Simulation summary

RbMnSe2 (I-4m2), (100) surface, 3.9 Å film
functional: PBEsol+DMFT
largest lasting moment of a d shell in the paramagnet: 3.896 μB
largest instantaneous moment of a d shell: 4.019 μB

rhombohedral Mg$_4$RhAu$_2$Ag (No. 166), Ca$_{Mg}$ (next to 3 Ag, 4 Au, 6 Mg and 1 Rh), sublattice concentration 1/16
functional: PBEsol+DMFT
largest lasting moment of a d shell in the paramagnet: 0.043 μB
largest instantaneous moment of a d shell: 0.931 μB

L21 NbCo$_2$Ga
functional: PBEsol+DMFT
largest lasting moment of a d shell in the paramagnet: 0.550 μB
largest instantaneous moment of a d shell: 1.695 μB
mass enhancement of the quasiparticles: 2.001

MgTiAu4 (Cmmm)
functional: PBEsol+DMFT
largest lasting moment of a d shell in the paramagnet: 0.140 μB
largest instantaneous moment of a d shell: 1.640 μB
mass enhancement of the quasiparticles: 1.127

inverse Heusler Fe2CoSi (F-43m)
functional: PBEsol+DMFT
largest lasting moment of a d shell in the paramagnet: 2.407 μB
largest instantaneous moment of a d shell: 2.651 μB

D019 TiCo3 (P63/mmc), (0001) surface, 8.2 Å film
functional: PBEsol+DMFT
largest lasting moment of a d shell in the paramagnet: 0.587 μB
largest instantaneous moment of a d shell: 1.627 μB
mass enhancement of the quasiparticles: 1.803

cubic ZrTaCo$_4$ (No. 216)
functional: PBEsol+DMFT
largest lasting moment of a d shell in the paramagnet: 0.275 μB
largest instantaneous moment of a d shell: 1.499 μB

monoclinic Mn$_3$FeP$_2$ (No. 6), Cu$_{Fe}$, sublattice concentration 1/4
functional: PBEsol+DMFT
largest lasting moment of a d shell in the paramagnet: 3.151 μB
largest instantaneous moment of a d shell: 3.388 μB

monoclinic NbW$_3$S$_4$Te$_4$ (No. 6)
functional: PBEsol+DMFT
largest lasting moment of a d shell in the paramagnet: 0.109 μB
largest instantaneous moment of a d shell: 1.693 μB

tetragonal NaLiFe$_2$P$_2$ (No. 99), Se$_{P}$ (site 2 of 2), sublattice concentration 1/8
functional: PBEsol+DMFT
largest lasting moment of a d shell in the paramagnet: 0.260 μB
largest instantaneous moment of a d shell: 1.734 μB

PdBr2 (P42/mnm)
functional: PBEsol+DMFT
largest lasting moment of a d shell in the paramagnet: 0.140 μB
largest instantaneous moment of a d shell: 0.965 μB

CaCrP2O7 (P-1)
functional: PBEsol+DMFT
remark: not the ground state
largest lasting moment of a d shell in the paramagnet: 3.917 μB
largest instantaneous moment of a d shell: 3.962 μB

CoCuAl (P21/m), neutral Co vacancy, 24-atom cell
functional: PBEsol+DMFT
largest lasting moment of a d shell in the paramagnet: 0.883 μB
largest instantaneous moment of a d shell: 1.569 μB

cubic BaFe$_4$Sb$_{12}$ (No. 204), neutral V$_{Sb}$, cell size N$_{atoms}$ = 34
functional: PBEsol+DMFT
largest lasting moment of a d shell in the paramagnet: 1.517 μB
largest instantaneous moment of a d shell: 2.108 μB

MnCo2Ge (Fm-3m), Cr substituting for Mn, 25% Cr
functional: PBEsol+DMFT
largest lasting moment of a d shell in the paramagnet: 3.364 μB
largest instantaneous moment of a d shell: 3.552 μB

monoclinic VB (vanadium monoboride) (No. 11)
functional: PBEsol+DMFT
largest lasting moment of a d shell in the paramagnet: 0.071 μB
largest instantaneous moment of a d shell: 1.764 μB
mass enhancement of the quasiparticles: 1.176

perovskite rubidium copper trifluoride (No. 140)
functional: PBEsol+DMFT
largest lasting moment of a d shell in the paramagnet: 0.960 μB
largest instantaneous moment of a d shell: 0.982 μB

monoclinic ordered NbW$_{2.5}$Mo$_{2.5}$ (No. 12)
functional: PBEsol+DMFT
largest lasting moment of a d shell in the paramagnet: 0.067 μB
largest instantaneous moment of a d shell: 1.732 μB

Zn3V2O8 (Cmce), Co substituting for Zn (site 1 of 2), 1 in 6
functional: PBEsol+DMFT
largest lasting moment of a d shell in the paramagnet: 2.833 μB
largest instantaneous moment of a d shell: 2.869 μB

orthorhombic Mn$_2$FeGe$_3$ (No. 65)
functional: PBEsol+DMFT
largest lasting moment of a d shell in the paramagnet: 1.972 μB
largest instantaneous moment of a d shell: 2.606 μB

tetragonal Fe$_3$Al$_4$(100) surface (No. 139), thickness t = 4.5 Å
functional: PBEsol+DMFT
largest lasting moment of a d shell in the paramagnet: 2.228 μB
largest instantaneous moment of a d shell: 2.538 μB

orthorhombic NbBr$_2$I$_2$ (No. 71), S$_{Br}$, sublattice concentration 1/12
functional: PBEsol+DMFT
largest lasting moment of a d shell in the paramagnet: 0.694 μB
largest instantaneous moment of a d shell: 1.712 μB

hexagonal Ni$_3$In(0001) surface, thickness t = 10.4 Å
functional: PBEsol+DMFT
largest lasting moment of a d shell in the paramagnet: 0.329 μB
largest instantaneous moment of a d shell: 1.014 μB
mass enhancement of the quasiparticles: 2.105

orthorhombic MgVO$_3$(010) surface (No. 63), thickness t = 5.1 Å
functional: PBEsol+DMFT
largest lasting moment of a d shell in the paramagnet: 1.032 μB
largest instantaneous moment of a d shell: 1.618 μB